According to r2SCAN with spin–orbit coupling, RbMnNpO₆ [P312] has a spin magnetisation of 0.23 T. According to r2SCAN with spin–orbit coupling, NbCoNiZn [F4̄3m] has a spin magnetisation of 0.45 T.